formula, space group, method, result
AsSZr2, No. 160, r2SCAN, transport spin polarization (negative if minority spins dominate) 0.00 %; lowest plasma frequency ωp along any direction 3.06 eV; intraband plasma frequency maximised over crystal directions 4.40 eV; resistivity × mean free path (ρλ) 15.8 10⁻¹⁶ Ω m²; (ρλ)_min (best transport axis) 10.5 10⁻¹⁶ Ω m²; resistivity times electron mean free path along the axis where the product is largest 21.2 10⁻¹⁶ Ω m²
Ca3Sn, No. 221, r2SCAN, transport spin polarization (negative if minority spins dominate) 0.00 %; lowest plasma frequency ωp along any direction 0.61 eV; intraband plasma frequency maximised over crystal directions 0.61 eV; resistivity × mean free path (ρλ) 364.1 10⁻¹⁶ Ω m²; (ρλ)_min (best transport axis) 364.1 10⁻¹⁶ Ω m²; resistivity times electron mean free path along the axis where the product is largest 364.1 10⁻¹⁶ Ω m²
NiSnZn, No. 216, r²SCAN+rVV10, "transport spin polarization (negative if minority spins dominate) 0.00 %; RMS Fermi velocity vF,rms 10.13 10⁵ m/s; lowest plasma frequency ωp along any direction 8.10 eV; resistivity × mean free path (ρλ) 7.6 10⁻¹⁶ Ω m²; (ρλ)_min (best transport axis) 7.6 10⁻¹⁶ Ω m²; resistivity times electron mean free path along the axis where the product is largest 7.6 10⁻¹⁶ Ω m²"
K5P2Sb2, No. 12, r2SCAN, "transport spin polarization (negative if minority spins dominate) 0.00 %; lowest plasma frequency ωp along any direction 0.34 eV; intraband plasma frequency maximised over crystal directions 1.91 eV; resistivity × mean free path (ρλ) 105.0 10⁻¹⁶ Ω m²; (ρλ)_min (best transport axis) 40.0 10⁻¹⁶ Ω m²; RMS Fermi velocity vF,rms 2.94 10⁵ m/s"
LaLi2O7Ta2, No. 139, r2SCAN, "transport spin polarization (negative if minority spins dominate) 0.00 %; lowest plasma frequency ωp along any direction 0.13 eV; intraband plasma frequency maximised over crystal directions 3.18 eV; resistivity × mean free path (ρλ) 39.5 10⁻¹⁶ Ω m²; (ρλ)_min (best transport axis) 26.3 10⁻¹⁶ Ω m²; RMS Fermi velocity vF,rms 5.39 10⁵ m/s"
HfIr3, Pm-3m, r2SCAN, transport spin polarization (negative if minority spins dominate) 0.00 %; lowest plasma frequency ωp along any direction 5.95 eV; intraband plasma frequency maximised over crystal directions 5.95 eV; resistivity × mean free path (ρλ) 8.4 10⁻¹⁶ Ω m²; (ρλ)_min (best transport axis) 8.4 10⁻¹⁶ Ω m²; resistivity times electron mean free path along the axis where the product is largest 8.4 10⁻¹⁶ Ω m²
In3Te4, R-3m, r²SCAN+rVV10, "transport spin polarization (negative if minority spins dominate) 0.00 %; RMS Fermi velocity vF,rms 8.26 10⁵ m/s; lowest plasma frequency ωp along any direction 1.62 eV; resistivity × mean free path (ρλ) 40.4 10⁻¹⁶ Ω m²; (ρλ)_min (best transport axis) 30.1 10⁻¹⁶ Ω m²; resistivity times electron mean free path along the axis where the product is largest 130.6 10⁻¹⁶ Ω m²"
InSSc2, No. 166, r2SCAN, transport spin polarization (negative if minority spins dominate) 0.00 %; lowest plasma frequency ωp along any direction 3.02 eV; intraband plasma frequency maximised over crystal directions 3.99 eV; resistivity × mean free path (ρλ) 17.7 10⁻¹⁶ Ω m²; (ρλ)_min (best transport axis) 15.8 10⁻¹⁶ Ω m²; resistivity times electron mean free path along the axis where the product is largest 23.5 10⁻¹⁶ Ω m²
Au2CaSi, No. 63, r2SCAN, transport spin polarization (negative if minority spins dominate) 0.00 %; lowest plasma frequency ωp along any direction 4.86 eV; intraband plasma frequency maximised over crystal directions 5.50 eV; resistivity × mean free path (ρλ) 14.1 10⁻¹⁶ Ω m²; (ρλ)_min (best transport axis) 13.8 10⁻¹⁶ Ω m²; resistivity times electron mean free path along the axis where the product is largest 14.8 10⁻¹⁶ Ω m²
Na3Ag, Pmmn, r2SCAN, transport spin polarization (negative if minority spins dominate) 0.00 %; lowest plasma frequency ωp along any direction 4.84 eV; intraband plasma frequency maximised over crystal directions 4.91 eV; resistivity × mean free path (ρλ) 17.9 10⁻¹⁶ Ω m²; (ρλ)_min (best transport axis) 17.7 10⁻¹⁶ Ω m²; resistivity times electron mean free path along the axis where the product is largest 18.3 10⁻¹⁶ Ω m²
L21 MgNi2Sn, -, r²SCAN+rVV10, "transport spin polarization (negative if minority spins dominate) 0.00 %; RMS Fermi velocity vF,rms 7.07 10⁵ m/s; lowest plasma frequency ωp along any direction 6.58 eV; resistivity × mean free path (ρλ) 8.2 10⁻¹⁶ Ω m²; (ρλ)_min (best transport axis) 8.2 10⁻¹⁶ Ω m²; resistivity times electron mean free path along the axis where the product is largest 8.2 10⁻¹⁶ Ω m²"
As2NbNi, No. 62, r2SCAN, transport spin polarization (negative if minority spins dominate) 0.00 %; lowest plasma frequency ωp along any direction 2.36 eV; intraband plasma frequency maximised over crystal directions 2.87 eV; resistivity × mean free path (ρλ) 25.0 10⁻¹⁶ Ω m²; (ρλ)_min (best transport axis) 21.9 10⁻¹⁶ Ω m²; resistivity times electron mean free path along the axis where the product is largest 30.7 10⁻¹⁶ Ω m²
AgTe3, No. 229, r2SCAN, transport spin polarization (negative if minority spins dominate) 0.00 %; lowest plasma frequency ωp along any direction 6.53 eV; intraband plasma frequency maximised over crystal directions 6.53 eV; resistivity × mean free path (ρλ) 12.2 10⁻¹⁶ Ω m²; (ρλ)_min (best transport axis) 12.2 10⁻¹⁶ Ω m²; resistivity times electron mean free path along the axis where the product is largest 12.2 10⁻¹⁶ Ω m²
Ca5Sn3H, I4/mcm, r2SCAN, transport spin polarization (negative if minority spins dominate) -39 %; lowest plasma frequency ωp along any direction 1.29 eV; intraband plasma frequency maximised over crystal directions 2.06 eV; resistivity × mean free path (ρλ) 43.4 10⁻¹⁶ Ω m²; (ρλ)_min (best transport axis) 27.7 10⁻¹⁶ Ω m²; resistivity times electron mean free path along the axis where the product is largest 60.6 10⁻¹⁶ Ω m²
GaPdSc, No. 62, r2SCAN, transport spin polarization (negative if minority spins dominate) 0.00 %; lowest plasma frequency ωp along any direction 3.56 eV; intraband plasma frequency maximised over crystal directions 5.57 eV; resistivity × mean free path (ρλ) 13.4 10⁻¹⁶ Ω m²; (ρλ)_min (best transport axis) 9.5 10⁻¹⁶ Ω m²; resistivity times electron mean free path along the axis where the product is largest 21.7 10⁻¹⁶ Ω m²
Hf4N4Ti, No. 87, r2SCAN, transport spin polarization (negative if minority spins dominate) -12 %; lowest plasma frequency ωp along any direction 2.80 eV; intraband plasma frequency maximised over crystal directions 3.97 eV; resistivity × mean free path (ρλ) 16.6 10⁻¹⁶ Ω m²; (ρλ)_min (best transport axis) 14.4 10⁻¹⁶ Ω m²; resistivity times electron mean free path along the axis where the product is largest 23.9 10⁻¹⁶ Ω m²
LiLu2Te3, Immm, r²SCAN+rVV10, "transport spin polarization (negative if minority spins dominate) 0.00 %; RMS Fermi velocity vF,rms 6.31 10⁵ m/s; lowest plasma frequency ωp along any direction 2.93 eV; resistivity × mean free path (ρλ) 26.1 10⁻¹⁶ Ω m²; (ρλ)_min (best transport axis) 21.5 10⁻¹⁶ Ω m²; resistivity times electron mean free path along the axis where the product is largest 34.8 10⁻¹⁶ Ω m²"
AsGaSc2, No. 63, r2SCAN, transport spin polarization (negative if minority spins dominate) 0.00 %; lowest plasma frequency ωp along any direction 1.50 eV; intraband plasma frequency maximised over crystal directions 3.45 eV; resistivity × mean free path (ρλ) 25.6 10⁻¹⁶ Ω m²; (ρλ)_min (best transport axis) 17.9 10⁻¹⁶ Ω m²; resistivity times electron mean free path along the axis where the product is largest 86.6 10⁻¹⁶ Ω m²
Co3FeNb2, No. 194, r2SCAN, transport spin polarization (negative if minority spins dominate) 0.00 %
Hf3Te2, No. 139, r2SCAN, transport spin polarization (negative if minority spins dominate) 0.00 %; lowest plasma frequency ωp along any direction 1.42 eV; intraband plasma frequency maximised over crystal directions 3.62 eV; resistivity × mean free path (ρλ) 25.6 10⁻¹⁶ Ω m²; (ρλ)_min (best transport axis) 18.5 10⁻¹⁶ Ω m²; resistivity times electron mean free path along the axis where the product is largest 111.7 10⁻¹⁶ Ω m²
Al10Ru2Y, No. 63, r2SCAN, transport spin polarization (negative if minority spins dominate) 0.00 %; lowest plasma frequency ωp along any direction 2.00 eV; intraband plasma frequency maximised over crystal directions 2.25 eV; resistivity × mean free path (ρλ) 39.8 10⁻¹⁶ Ω m²; (ρλ)_min (best transport axis) 36.9 10⁻¹⁶ Ω m²; resistivity times electron mean free path along the axis where the product is largest 46.1 10⁻¹⁶ Ω m²
molybdenum triboride, No. 166, r2SCAN, transport spin polarization (negative if minority spins dominate) 0.00 %; lowest plasma frequency ωp along any direction 2.95 eV; intraband plasma frequency maximised over crystal directions 3.01 eV; resistivity × mean free path (ρλ) 31.4 10⁻¹⁶ Ω m²; (ρλ)_min (best transport axis) 30.5 10⁻¹⁶ Ω m²; resistivity times electron mean free path along the axis where the product is largest 33.3 10⁻¹⁶ Ω m²
Zr4CN, I41md, r2SCAN, transport spin polarization (negative if minority spins dominate) 0.00 %; lowest plasma frequency ωp along any direction 3.23 eV; intraband plasma frequency maximised over crystal directions 3.48 eV; resistivity × mean free path (ρλ) 16.5 10⁻¹⁶ Ω m²; (ρλ)_min (best transport axis) 14.8 10⁻¹⁶ Ω m²; resistivity times electron mean free path along the axis where the product is largest 17.5 10⁻¹⁶ Ω m²
B2VW, No. 38, r2SCAN, transport spin polarization (negative if minority spins dominate) 0.00 %; lowest plasma frequency ωp along any direction 4.93 eV; intraband plasma frequency maximised over crystal directions 6.20 eV; resistivity × mean free path (ρλ) 8.7 10⁻¹⁶ Ω m²; (ρλ)_min (best transport axis) 7.5 10⁻¹⁶ Ω m²; resistivity times electron mean free path along the axis where the product is largest 11.5 10⁻¹⁶ Ω m²
AlPd2Sr, No. 59, r2SCAN, transport spin polarization (negative if minority spins dominate) 0.00 %; lowest plasma frequency ωp along any direction 2.24 eV; intraband plasma frequency maximised over crystal directions 5.58 eV; resistivity × mean free path (ρλ) 18.9 10⁻¹⁶ Ω m²; (ρλ)_min (best transport axis) 13.6 10⁻¹⁶ Ω m²; resistivity times electron mean free path along the axis where the product is largest 50.1 10⁻¹⁶ Ω m²
Au4CaSi2, No. 65, r2SCAN, transport spin polarization (negative if minority spins dominate) 0.00 %; lowest plasma frequency ωp along any direction 5.67 eV; intraband plasma frequency maximised over crystal directions 6.35 eV; resistivity × mean free path (ρλ) 12.1 10⁻¹⁶ Ω m²; (ρλ)_min (best transport axis) 11.6 10⁻¹⁶ Ω m²; resistivity times electron mean free path along the axis where the product is largest 12.4 10⁻¹⁶ Ω m²
Rh2Se3, No. 60, r²SCAN+rVV10, "transport spin polarization (negative if minority spins dominate) 0.00 %; RMS Fermi velocity vF,rms 2.17 10⁵ m/s; lowest plasma frequency ωp along any direction 0.53 eV; resistivity × mean free path (ρλ) 289.6 10⁻¹⁶ Ω m²; (ρλ)_min (best transport axis) 229.5 10⁻¹⁶ Ω m²; resistivity times electron mean free path along the axis where the product is largest 406.7 10⁻¹⁶ Ω m²"
Hf2ScSn, No. 63, r2SCAN, transport spin polarization (negative if minority spins dominate) 0.00 %; lowest plasma frequency ωp along any direction 0.99 eV; intraband plasma frequency maximised over crystal directions 2.82 eV; resistivity × mean free path (ρλ) 36.7 10⁻¹⁶ Ω m²; (ρλ)_min (best transport axis) 21.5 10⁻¹⁶ Ω m²; resistivity times electron mean free path along the axis where the product is largest 138.5 10⁻¹⁶ Ω m²
CaIn4Ni, No. 63, r2SCAN, transport spin polarization (negative if minority spins dominate) 0.00 %; lowest plasma frequency ωp along any direction 4.05 eV; intraband plasma frequency maximised over crystal directions 5.93 eV; resistivity × mean free path (ρλ) 16.5 10⁻¹⁶ Ω m²; (ρλ)_min (best transport axis) 12.5 10⁻¹⁶ Ω m²; resistivity times electron mean free path along the axis where the product is largest 22.8 10⁻¹⁶ Ω m²
MgPd2, No. 62, r²SCAN+rVV10, "transport spin polarization (negative if minority spins dominate) 0.00 %; RMS Fermi velocity vF,rms 7.90 10⁵ m/s; lowest plasma frequency ωp along any direction 3.73 eV; resistivity × mean free path (ρλ) 18.3 10⁻¹⁶ Ω m²; (ρλ)_min (best transport axis) 14.7 10⁻¹⁶ Ω m²; resistivity times electron mean free path along the axis where the product is largest 29.6 10⁻¹⁶ Ω m²"
HfSc2Se4, No. 65, r²SCAN+rVV10, "transport spin polarization (negative if minority spins dominate) 0.00 %; RMS Fermi velocity vF,rms 5.20 10⁵ m/s; lowest plasma frequency ωp along any direction 3.48 eV; resistivity × mean free path (ρλ) 18.5 10⁻¹⁶ Ω m²; (ρλ)_min (best transport axis) 16.2 10⁻¹⁶ Ω m²; resistivity times electron mean free path along the axis where the product is largest 22.1 10⁻¹⁶ Ω m²"
atokite (Pd3Sn), -, r2SCAN, transport spin polarization (negative if minority spins dominate) 0.00 %; lowest plasma frequency ωp along any direction 2.21 eV; intraband plasma frequency maximised over crystal directions 2.21 eV; resistivity × mean free path (ρλ) 45.9 10⁻¹⁶ Ω m²; (ρλ)_min (best transport axis) 45.9 10⁻¹⁶ Ω m²; resistivity times electron mean free path along the axis where the product is largest 45.9 10⁻¹⁶ Ω m²